Simulation summary

formula & symmetry & case & method & remark & result \\
\hline
Ti₂CO & R3̄m & - & LDA & - & lowest zone-centre optic mode frequency (negative when imaginary) 254.2 cm⁻¹ \\
Hf2Zr2NbN5 & R3m & P substituting for N (next to 3 Hf and 3 Nb), 1 in 20 & PBEsol & doubtful: it includes the strain energy of another functional's geometry & substitution energy E_sub 3.01 eV \\
ordered Ga₀.₂Al₀.₈P & I4̄m2 & - & PBE & - & transverse acoustic velocity vT in polycrystalline form 4.255 km/s; elastic Debye temperature θD 511.1 K \\
Al & - & substitutional indium atom, 6.25% In & PBE & - & DOS near EF (about ±0.4 eV) 0.400 states/eV per atom \\
TaNbO₅(010) & P2₁/m & 3.8 Å film & HSE06@PBE & - & calculated minimum vertical band gap 4.785 eV \\
TiGeO₄ & P6₃mc & - & LDA & - & atomic volume 22.4 Å³/atom \\
Pd & - & - & PBEsol & doubtful & DOS near EF (about ±0.4 eV) 1.586 states/eV per atom \\
TiTaNbC₃ & Imm2 & neutral niobium-on-titanium antisite, 30-atom cell, from the pure elements & PBEsol & - & ΔEf 0.82 eV \\
Au₄Ag & R3̄m & - & PBEsol & - & lattice parameter along the a axis 2.887 Å; lattice constant c 35.18 Å; mass per unit volume 17.57 g cm⁻³; mean distance to the closest neighbouring atom 2.868 Å; minimum interatomic distance 2.858 Å \\
TcNi₃ & Pm3̄m & - & MACE-MPA-0 (machine-learned potential) & - & formation energy from the elements 0.16 eV per atom \\
A15 Nb₃Sn & - & - & PBEsol & - & DOS near EF (about ±0.4 eV) 1.156 states/eV per atom \\
LuSi₂TaO₈ & I4̄ & neutral oxygen vacancy (site 1 of 2), 24-atom cell & WC & - & calculated largest spacing between adjacent energy levels near the Fermi level 1.711 eV; calculated gap between the highest occupied and lowest unoccupied levels 1.711 eV \\
GeSiP2 & - & Se substituting for P (site 5 of 6) in a sheet, 8.33% Se & PBE & doubtful & WF 4.09 eV \\
CdZn4S5 & I-4m2 & - & PBE & - & atomic volume 21.2 Å³/atom \\
CaAu₂Cd & Fm3̄m & substitutional zinc impurity at the gold site, 1 in 16 & PBEsol & - & DOS near EF (about ±0.4 eV) 0.372 states/eV per atom \\
ordered Cs₀.₂₅Rb₀.₇₅Au & P4/mmm & - & PBE & - & Hill-averaged shear modulus GH 7.05 GPa; aggregate Young's modulus Y (VRH) 17.55 GPa; single-crystal elastic constant C11 20.79 GPa; single-crystal elastic constant C12 7.07 GPa \\
HgZn2SeTe2 & Imm2 & (100) surface, 8.6 Å film & PBE & doubtful: it includes the strain energy of another functional's geometry & surface energy per unit area 0.22 J m⁻² \\
Ta2NbN3 & Imm2 & (010) surface, 9.0 Å film & PW91 & - & DOS near EF (about ±0.2 eV) 0.520 states/eV per atom \\
Ca₂Zr₂SO₅ & Pmn2₁ & - & SevenNet-l3i5 (machine-learned potential) & - & transverse acoustic velocity vT in polycrystalline form 3.788 km/s; elastic Debye temperature θD 510.6 K \\
ordered PbS₀.₂Se₀.₄Te₀.₄(112̄0) & R3m & 8.8 Å film & PBEsol & - & surface energy per unit area 0.34 J m⁻² \\
WO3 & Pm-3m & neutral W interstitial, 32-atom cell, O-rich & WC & doubtful: it includes the strain energy of another functional's geometry & ΔEf 12.55 eV \\
Sb4S3Te3 & - & sheet & PBEsol & doubtful & electron affinity χ 4.96 eV \\
Ta4Ti2NbVB8 & C2/m & - & PBEsol & - & mass per unit volume 9.530 g cm⁻³; mean distance to the closest neighbouring atom 2.231 Å; lattice parameter along the a axis 11.01 Å; b-axis length 6.380 Å; lattice constant c 6.367 Å; conventional-cell β 125.1 ° \\
ordered Ge₀.₇Si₀.₃ & Imm2 & neutral germanium vacancy (site 2 of 4), 30-atom cell, Si-rich & PBE & doubtful: it includes the strain energy of another functional's geometry & ΔEf 2.17 eV \\